Simulation summary

Crystal  Space group  System  Functional  Remark  Surface energy [J/m²]
BF15C2Se  P1  (101) face  r2SCAN+D4  -  0.06
Sb2As  P-3m1  (10-11) face  r2SCAN+rVV10  perhaps lowered by a distortion  0.34
VFe3  Fm-3m  (110) surface  r2SCAN meta-GGA  -  2.52
Mg8GeSb  P4mm  (103) face  r2SCAN+rVV10  -  0.80
MoTi7N8  Fm-3m  (100) face  r2SCAN meta-GGA  -  1.42
pyrochlore Ti2Lu2O7  -  (331) face  r2SCAN meta-GGA  -  1.23
In4Ag3NaS8  R-3m  (11-20) face  r2SCAN meta-GGA  -  0.55
Ni2Cr2Ge2O9  P-3c1  (01-13) surface  r2SCAN+U  may be polar  1.67
CuSrB3As  I4/mmm  (001) face  r2SCAN meta-GGA  -  1.00
BiPb2In  P-6m2  (10-11) face  r2SCAN+rVV10  -  0.42
GaAgTe2  I-42d  (211) face  r2SCAN+rVV10  -  0.50
AlIrSi6  R-3  (10-11) face  r2SCAN meta-GGA  -  1.48
GaNi9Co6  P-6m2  (0001) face  r2SCAN meta-GGA  -  2.05
GaInPtSr2As3  P3m1  (10-12) face  r2SCAN meta-GGA  -  0.78
CoFe2As2P4  P21/c  (100) face, NSP calculation  r2SCAN meta-GGA  -  1.10
Au2ZnSiTe4  I-4  (110) face  r2SCAN meta-GGA  -  0.29
AlYB4  Cmmm  (131) face  r2SCAN meta-GGA  -  2.00
IrNb6Li  Pm-3  (210) face  r2SCAN meta-GGA  -  2.44
SrCuP3  P212121  (101) surface  r2SCAN meta-GGA  -  0.61
PbBaS3  Pnma  (112) face  r2SCAN meta-GGA  perhaps lowered by a distortion  0.15
CdAgCsTeSe  Pnma  (010) face  r2SCAN+rVV10  -  0.40
SbBr4  P-43m  (310) surface  r2SCAN+rVV10  perhaps lowered by a distortion  0.04
Cu3Zn2S5  R3m  (11-23) surface  r2SCAN meta-GGA  -  0.58
Zn2CoMn  I4/mmm  (101) face  r2SCAN meta-GGA  -  1.84
InCuK2Sb2  Ibam  (051) face  r2SCAN+rVV10  -  0.34
Li2AuAlSb2  I-42d  (110) surface  r2SCAN meta-GGA  -  0.37
Sc2GeSiO2  P-4m2  (102) face  r2SCAN meta-GGA  -  1.09
Bi2BeCs4  R-3m  (0001) face  r2SCAN+rVV10  -  0.16
Hf5Ge3C  P63/mcm  (11-22) surface  r2SCAN meta-GGA  -  1.94
Be2ClF7  Cc  (100) face  r2SCAN+rVV10  may be polar  0.99
TiMgSb2O8  Cmm2  (100) face  r2SCAN meta-GGA  -  0.81
Pt5SbSe3  Pc  (102) face  r2SCAN meta-GGA  -  0.92